crystal & space group & case & theory & remark & result \\
\hline
monoclinic ordered Hf0.5Zr0.25Ti0.25N & C2/m & +2% uniaxial deformation along [100] & LDA & - & density of states within about 0.2 eV of the Fermi level 0.363 states/eV per atom \\
h-ditungsten trinitride & - & +1.2% uniaxial deformation along [0001] & r2SCAN+D3(BJ) & - & density of states within about 0.2 eV of the Fermi level 0.355 states/eV per atom; energy relative to the unstrained cell 0.474 meV/atom; uniaxial stress, positive in tension 1.053 GPa \\
L12 VPd3 & - & under uniaxial strain of +4.5% in the [001] direction, other dimensions fixed & GGA-PBEsol & - & density of states within about 0.2 eV of the Fermi level 1.217 states/eV per atom; spin polarisation near the Fermi level 87.01 %; largest spin moment on one atom 1.367 μB; energy relative to the unstrained cell 24.38 meV/atom; uniaxial stress, positive in tension 11.74 GPa \\
cubic ordered Hf3Sn0.5Si0.5 & Pm-3 & using the Hf6WSi cell parameters & LDA & - & density of states within about 0.2 eV of the Fermi level 1.107 states/eV per atom \\
tetragonal Pt3Ni & P4/mmm & -0.8% uniaxial deformation along [001] & PBEsol+SOC & - & density of states within about 0.2 eV of the Fermi level 1.552 states/eV per atom; largest spin moment on one atom 0.556 μB; largest orbital moment on one atom, in size 0.040 μB \\
tetragonal MoRu8 & I4/mmm & using the MoNi8 cell parameters & r²SCAN & - & density of states within about 0.2 eV of the Fermi level 0.712 states/eV per atom \\
tetragonal Co2CuIn & P4/mmm & - & SCAN & - & density of states within about 0.2 eV of the Fermi level 0.482 states/eV per atom; spin polarisation near the Fermi level -36.36 %; largest spin moment on one atom 1.675 μB \\
orthorhombic PdCoCu4 & Pmmm & - & r²SCAN & - & density of states within about 0.2 eV of the Fermi level 0.451 states/eV per atom; spin polarisation near the Fermi level -30.09 %; largest spin moment on one atom 1.804 μB \\
monoclinic PtPdNi2SiGe3 & Pm & -2.4% uniaxial deformation along [001] & WC & - & density of states within about 0.2 eV of the Fermi level 0.312 states/eV per atom \\
orthorhombic Rb2PdPtO4 & Amm2 & biaxial ε∥ = -1.2%, (100) plane & OFR2 & - & density of states within about 0.2 eV of the Fermi level 0.755 states/eV per atom \\
tetragonal ScPt6Cd & P4/mmm & - & HSEsol & - & density of states within about 0.2 eV of the Fermi level 0.629 states/eV per atom; shear modulus (Hill average) 83.37 GPa; Young's modulus (Hill average) 223.6 GPa; elastic constant C11 316.8 GPa; elastic constant C12 192.8 GPa; elastic constant C13 195.5 GPa \\
cubic ordered Ca3Al0.5Ga0.5O & Fm-3m & - & LDA & - & density of states within about 0.2 eV of the Fermi level 0.749 states/eV per atom \\
rhombohedral Ag3Co3Al & R3m & NM calculation & AM05 & - & density of states within about 0.2 eV of the Fermi level 1.359 states/eV per atom \\
L12 AgCu3 & Pm-3m & - & LDA & doubtful: the k-mesh, or the interpolation on it, may be too coarse & density of states within about 0.2 eV of the Fermi level 0.338 states/eV per atom; mean Fermi velocity 8.805 10⁵ m/s \\
tetragonal SrRhIrGe2 & I-4m2 & biaxial ε∥ = +1.5%, (110) plane & HSE12 & - & density of states within about 0.2 eV of the Fermi level 0.174 states/eV per atom \\
orthorhombic Mg2Lu3In & Cmmm & - & r²SCAN & - & density of states within about 0.2 eV of the Fermi level 0.698 states/eV per atom \\
Y2Ni5Si2 & P4/mmm & - & r²SCAN & - & density of states within about 0.2 eV of the Fermi level 0.498 states/eV per atom; shear modulus (Hill average) 52.07 GPa; Young's modulus (Hill average) 138.3 GPa; elastic constant C11 200.9 GPa; elastic constant C12 80.16 GPa; elastic constant C13 116.8 GPa \\
Hf3Pt & Pm-3n & on the lattice of Ti3Pt & PBEsol+SOC & - & density of states within about 0.2 eV of the Fermi level 0.884 states/eV per atom \\
tetragonal In3P2Sb & I4/mmm & at p = 3 GPa & optB86b-vdW & - & density of states within about 0.2 eV of the Fermi level 0.502 states/eV per atom \\
tetragonal Pd2AgSb & P4/mmm & - & HSE & - & density of states within about 0.2 eV of the Fermi level 0.275 states/eV per atom; mean Fermi velocity 8.779 10⁵ m/s \\
MnP-type MoAs & Pnma & +4.5% shear strain between [001] and [010] & HSE & - & density of states within about 0.2 eV of the Fermi level 0.372 states/eV per atom; energy relative to the unstrained cell 7.958 meV/atom; shear stress 3.285 GPa \\
trigonal VTaCSe2 & P3m1 & - & HSE06+D3(BJ) & - & density of states within about 0.2 eV of the Fermi level 0.156 states/eV per atom; shear modulus (Hill average) 78.69 GPa; Young's modulus (Hill average) 186.4 GPa; elastic constant C11 313.2 GPa; elastic constant C12 54.38 GPa; elastic constant C13 28.54 GPa \\
NbSnPtSe6 & R3 & at 1 GPa & LDA & - & density of states within about 0.2 eV of the Fermi level 0.411 states/eV per atom \\
inverse Heusler Mn2FeGa & F-43m & - & r²SCAN & - & density of states within about 0.2 eV of the Fermi level 0.646 states/eV per atom; mean Fermi velocity 2.330 10⁵ m/s; spin polarisation near the Fermi level 36.29 %; largest spin moment on one atom 3.204 μB \\